Calculated properties

ScInN2 [R-3m] | GW (G₀W₀@PBE) | calculated band gap E_g: 2.65 eV
MoSeTe [P3m1], +4.5% shear, axes [112̄0] and [0001] | HSE06@PBE | calculated band gap E_g: 0.61 eV
Sr2BrI3 [P3m1] | r2SCAN+D3(BJ) | calculated band gap E_g: 4.28 eV
B1 ScN | HSE06 (remark: doubtful: the step to a band edge, which was taken from another method's bands, may not hold here) | calculated band gap E_g: 0.94 eV; vs measured: band gap 0.9 eV
CoNi₂Al₂ [I4/mmm] | revPBE | calculated band gap E_g: 0.00 eV
AlBAs2 [P-62m] | HSE06 | calculated band gap E_g: 0.00 eV
Na4MoWO8 [F-43m], +2.4% uniaxial strain along [110] | HSE06@PBE | calculated band gap E_g: 6.34 eV
TbAs [Fm-3m], -0.5% uniaxial strain along [110] | PBEsol | calculated band gap E_g: 0.00 eV
SnHg₃Hf₄O₁₂ [Im3̄] | LDA | calculated band gap E_g: 2.25 eV
orthorhombic perovskite KNbO₃ | optB88-vdW | calculated band gap E_g: 1.94 eV
TiMoSTe₃ [P3m1], uniaxial [0001] strain of -1.5% | LDA | calculated band gap E_g: 0.00 eV
W₃SeO₁₂ [Pmm2] | PBE0 | calculated band gap E_g: 2.88 eV
SiC [P6₃/mmc] | HSE06@PBE | calculated band gap E_g: 1.59 eV; vs measured: SiC (6H, P63mc): band gap 3.02 eV
Suzuki-type Li₆MgBr₈ | HSE06@PBE | calculated band gap E_g: 5.98 eV
Na₇LiB₄O₁₀ [P1], (001) biaxial strain, ε_∥ = +2%, ε_⊥ = 0 | HSE06@PBE | calculated band gap E_g: 5.21 eV
TiSn [P6₃mc] | PBEsol | calculated band gap E_g: 0.00 eV